Compound & Space group & Theory & Mean atomic volume [Å^3/atom] \\
\hline
Y2TiSnO6 & Ima2 & r²SCAN+rVV10 & 13.0 \\